* MgPbSn4Se3S3 (P2/m): MACE-MPA-0 (machine-learned potential) (remark: doubtful: the cell and its end members may not have kept one structure) mixing energy relative to MgPbSn4Se6 and MgPbSn4S6 in the P2/m structure 3.551 meV/atom
* Sn4PbMgSe5S (Pm): r2SCAN (remark: doubtful: the cell and its end members may not have kept one structure) mixing energy relative to MgPbSn4Se6 and MgPbSn4S6 in the P2/m structure -7.629 meV/atom